Computed values

HfO₂, primary knock-on oxygen atom, monoclinic baddeleyite structure, axes a < b < c, β = 99°, bonded to 3 Hf, 192-atom cell at 0 K, kicked about 3° off [-100], 59° from pointing at a bonded neighbour, on a line that passes 1.0 Å from the Hf atom 3.4 Å ahead, one trajectory after a recoil of 42.8 eV; r2SCAN molecular dynamics (remark: the pseudopotentials are a few % off in the closest collision); instantaneous KE of the primary recoil (t = 27.47 fs): 6.64 eV; instantaneous KE of the primary recoil (t = 42.22 fs): 5.28 eV; instantaneous KE of the primary recoil (t = 62.42 fs): 0.36 eV; instantaneous KE of the primary recoil (t = 94.09 fs): 1.49 eV; instantaneous KE of the primary recoil (t = 139.49 fs): 0.52 eV; instantaneous KE of the primary recoil (t = 207.73 fs): 0.60 eV